Calculated properties

| Formula | System | Functional | Remark | Diameter of the widest opening once the most weakly held molecule is removed [Å] | Fraction of the surface covered by the molecules' van der Waals spheres | Diameter of the widest opening [Å] | Mean height of the molecules' top atoms above the surface [Å] |
|---|---|---|---|---|---|---|---|
| amorphous TiO2 surface bearing 4.1 OH groups per nm² | full inhibitor layer of trimethoxy(propyl)silane (bound by Si(nPr)(OMe)3 + H* → SiC5H13O2* + CH4O), 1.46 nm² slab cell, inhibitor loading 2.0 molecules/nm² | r²SCAN+rVV10 | one patch of a glass that a learned potential made; sensitive to the site | 5.1 | 0.84 | 2.9 | 4.0 |
| bare (110) face of molybdenum | full inhibitor layer of 3-hexyne (bound by hexyne → C6H9* + ½ H2), 1.54 nm² slab cell, inhibitor loading 3.3 molecules/nm² | r²SCAN+rVV10 | - | 2.6 | 0.96 | 0.9 | 4.7 |
| hydroxylated monoclinic ZrO2(-111) with 4.5 bridging OH nm⁻² | full inhibitor layer of trimethoxy(propyl)silane (bound by Si(nPr)(OMe)3 + H* → SiC5H13O2* + CH4O), 1.33 nm² slab cell, inhibitor loading 2.3 molecules/nm² | r²SCAN+rVV10 | sensitive to the site | 5.6 | 0.91 | 1.0 | 5.3 |
| bare (0001) face of ruthenium | full inhibitor layer of methanesulfonic acid (bound by MeSO3H → CH3SO3* + ½ H2), 1.57 nm² slab cell, inhibitor loading 5.7 molecules/nm² | r²SCAN+rVV10 | - | 2.5 | 0.99 | 0.2 | 4.8 |
| bare W(110) | full inhibitor layer of dichlorodimethylsilane (bound by SiMe2Cl2 → SiC2H6* + 2 Cl*), 1.48 nm² cell, 2.0 molecules per nm² | r²SCAN+rVV10 | its electronic state is in doubt | 4.2 | 0.83 | 2.4 | 4.5 |
| amorphous HfO2 surface bearing 6.7 OH groups per nm² | full inhibitor layer of tris(dimethylamino)(methyl)silane (bound by SiMe(NMe2)3 + H* → SiC5H15N2* + C2H7N), 1.19 nm² slab cell, inhibitor loading 1.7 molecules/nm² | r²SCAN+rVV10 | one patch of a glass that a learned potential made; this layer may not form | 7.4 | 0.74 | 3.2 | 4.0 |
| amorphous Al2O3 surface bearing 7.2 OH groups per nm² | full inhibitor layer of (3-aminopropyl)triethoxysilane (bound by APTES + OH* → SiC9H22NO3* + H2O), 1.11 nm² slab cell, inhibitor loading 2.7 molecules/nm² | r²SCAN+rVV10 | another form of the layer is likelier; one patch of a glass that a learned potential made; some protons have moved; the full layer is unfavourable at 200 °C and 100 Pa; the slab has a lower form | 2.7 | 1 | 0.3 | 8.0 |
| amorphous InGaZnO4 surface bearing 6.9 OH groups per nm² | full inhibitor layer of aniline (bound by aniline + OH* → C6H6N* + H2O), 1.16 nm² slab cell, inhibitor loading 4.3 molecules/nm² | r²SCAN+rVV10 | one patch of a glass that a learned potential made; sensitive to the site; the slab has a lower form | 2.6 | 0.92 | 2.0 | 4.6 |
| bare TiN(100) | full inhibitor layer of 1-hexyne (bound by BuCCH → C6H9* + ½ H2), 1.78 nm² cell, 5.6 molecules per nm² | r²SCAN+rVV10 | its electronic state is in doubt; the full layer is unfavourable at 200 °C and 100 Pa | 0.3 | 1 | 0.0 | 8.6 |
| amorphous SiO2 surface bearing 4.1 OH groups per nm² | full inhibitor layer of pyridine (bound by pyridine → pyridine*), 1.45 nm² slab cell, inhibitor loading 2.1 molecules/nm² | r²SCAN+rVV10 | one more molecule would fit; one patch of a glass that a learned potential made; the slab has a lower form; this layer may not form | 5.7 | 0.55 | 5.6 | 2.8 |
| amorphous Si3N4 with 4.3 NH2 and 4.3 NH per nm² | full inhibitor layer of acetic acid (bound by AcOH + NH2* → C2H3O2* + NH3), 1.16 nm² cell, 4.3 molecules per nm² | r²SCAN+rVV10 | one patch of a glass that a learned potential made; the slab has a lower form | 3.4 | 0.73 | 3.4 | 2.9 |
| Cu2O(100) with bridging OH at an areal density of 5.6/nm², standing in for copper's native oxide | full inhibitor layer of (dimethylamino)trimethylsilane (bound by SiMe3(NMe2) + H* → SiC3H9* + C2H7N), 1.43 nm² slab cell, inhibitor loading 2.8 molecules/nm² | r²SCAN+rVV10 | - | 4.7 | 0.88 | 1.2 | 3.3 |
| CoSi2(111) terminating in a Si-Co-Si sandwich layer, without adsorbates | full inhibitor layer of (dimethylamino)trimethylsilane (bound by SiMe3(NMe2) → SiC5H14N* + H*), 1.10 nm² slab cell, inhibitor loading 2.7 molecules/nm² | r²SCAN+rVV10 | - | 3.6 | 0.93 | 1.3 | 6.5 |
| amorphous WO3 slab with a surface OH density of 4.1 per nm², modeling the native oxide on tungsten | full inhibitor layer of acetic acid (bound by AcOH + OH* → C2H3O2* + H2O), 1.46 nm² slab cell, inhibitor loading 3.4 molecules/nm² | r²SCAN+rVV10 | another form might fill its gaps; one patch of a glass that a learned potential made | 6.0 | 0.59 | 6.4 | 2.2 |
| hydroxylated (0001) surface of wurtzite ZnO with 5.6 bridging OH groups per nm² | full inhibitor layer of butanethiol (bound by BuSH + OH* → C4H9S* + H2O), 1.44 nm² slab cell, inhibitor loading 5.5 molecules/nm² | r²SCAN+rVV10 | - | 2.3 | 0.99 | 0.4 | 6.4 |
| Si(100)-(2×1), with one H on each dimer atom | full inhibitor layer of aniline (bound by aniline → C6H6N* + H*, opening a bond of the surface), 1.18 nm² cell, 3.4 molecules per nm² | r²SCAN+rVV10 | this layer may not form | 3.3 | 0.95 | 1.0 | 5.3 |
| bare (111) face of copper | full inhibitor layer of CF3COOH (bound by CF3COOH → C2O2F3* + ½ H2), 1.48 nm² slab cell, inhibitor loading 6.1 molecules/nm² | r²SCAN+rVV10 | - | 2.9 | 1 | 0.1 | 4.6 |
| bare (0001) face of cobalt | full inhibitor layer of acetylacetone (enol) (bound by Hacac → C5H7O2* + ½ H2), 1.47 nm² slab cell, inhibitor loading 2.7 molecules/nm² | r²SCAN+rVV10 | - | 4.4 | 0.92 | 1.2 | 4.0 |